Computed values

At the MACE-MPA-0 (machine-learned potential) level, the (110) surface of RhNiCu4 (space group P4/mmm) (5.4 Å film) shows a surface energy γ of 1.60 J m-2. According to DFT-r2SCAN, Mo3PtS4Te4 (space group R3m) has a DOS near E_F (about ±0.4 eV) of 0.307 states/eV per atom. According to MACE-MPA-0 (machine-learned potential), the (010) surface of LaNi2Al5 (space group Immm) (17.5 Å film) has a surface energy γ of 1.46 J m-2. According to DFT-HSE06, a neutral oxygen vacancy defect (site 5 of 5) in triclinic ZnMnSiO₅ (space group P1̄) (simulation box of 32 atoms) (remark: not the ground state; doubtful) has a calculated max. energy gap near E_F of 2.219 eV. At the SOGGA level, the (001) surface plane of monoclinic Ti₂W₂C₃ (space group C2/m) (thickness t = 15.4 Å) shows a work function Φ of 4.05 eV. According to rVV10, Cd substituting for As (site 2 of 2) in orpiment (As2S3) (space group P21/c) (1 in 16) has a calculated max. energy gap near E_F of 1.145 eV and a calculated energy of the lowest unoccupied state relative to the highest occupied state of 0.116 eV. When undoped As2S3 (monoclinic, P21/c) is measured, the band gap is 2.5 eV. According to DFT-PBEsol, the (10-11) surface of A-type Y2O3 (space group P-3m1) (22.1 Å film) has an E_vac − E_VBM of 1.90 eV. At the DFT-PBEsol level, rubidium substituting for lithium (3-fold site) in anticotunnite Li₂O (1-in-32 replacement) (remark: doubtful: the cell isn't fully relaxed) shows a substitution energy of 3.73 eV. According to DFT-PBEsol, the (110) surface of NpSb2 (space group Cmce) (4.3 Å film) has a DOS near E_F (about ±0.4 eV) of 2.307 states/eV per atom, a spin polarisation in the vicinity of the Fermi level of 94.02 % and a largest atomic spin magnetic moment of 3.668 Bohr magnetons. At the DFT-PBEsol level, the (010) surface of Sr2ZrSnO6 (space group P21/c) (5.8 Å film) shows a surface energy γ of 1.15 J m-2. At the DFT-PBEsol level, Sr2PdAuIn4 (space group Amm2) (remark: without LO-TO splitting) shows a top zone-centre optical mode of 154 1/cm. At the OFR2 level, Heusler FeCo₂In (space group Fm3̄m) shows a net magnetic moment μ of 1.29 Bohr magnetons per atom. At the WC level, triclinic GaBiV₂O₈ (space group P1̄) (remark: doubtful: it includes the strain energy of another functional's geometry) shows an E_form of -2.08 eV per atom. According to DFT (LDA), the (001) surface of NiAu6Cu5 (space group Immm) (17.9 Å film) has a work function Φ of 5.24 eV. At the DFT-PBEsol level, a neutral Ba vacancy (site 2 of 2) in Ba3Ti2SnO9 (space group P-3m1) (30-atom cell) shows a total magnetization of the cell of 1.955 Bohr magnetons and a largest atomic spin magnetic moment of 0.291 Bohr magnetons. At the DFT-HSE06 level, the (100) surface of Rb2PdH4 (space group P42/mnm) (5.8 Å film) shows a conduction band minimum below the vacuum level of 1.03 eV. At the DFT-HSE06 level, the (010) surface plane of triclinic InSb₂Se (space group P1̄) (thickness t = 20.9 Å) shows an average nearest-neighbor distance of 2.747 Å, an extent of the slab's atomic coordinates along the surface normal of 20.14 Å and a minimum atomic pair distance r_min of 2.665 Å. At the DFT-PBEsol level, the (100) surface of Sc5SiSe4 (space group I4/m) (4.3 Å film) shows a DOS near E_F (about ±0.2 eV) of 0.578 states/eV per atom. At the AK13 level, triclinic Ag₃MnP₂O₈ (space group P1̄) shows a largest atomic spin magnetic moment of 3.849 Bohr magnetons. At the DFT-HSE06 level, a neutral Te vacancy in a sheet of Mo2Se3Te (36-atom cell) (remark: doubtful) shows an E_vac − E_VBM of 5.81 eV. At the DFT-r2SCAN level, tetragonal FrRb₂Au₃ (space group P4/mmm) shows a lattice parameter a of 4.188 Å and a c-axis length of 12.48 Å. According to DFT-HSE06, the (010) surface plane of orthorhombic Ta₃W₂Mo (space group Cmmm) (thickness t = 6.8 Å) has a work function Φ of 4.87 eV. According to DFT-PBEsol, the (100) surface of UCu2Si2 (space group I4/mmm) (7.8 Å film) (remark: doubtful) has a net magnetic moment μ of 0.51 Bohr magnetons per atom. At the DFT-PBEsol level, the (112̄0) surface plane of rhombohedral RhCo₅Ni (space group R3m) (thickness t = 5.0 Å) shows a calculated VBM–CBM gap of 0.00 eV.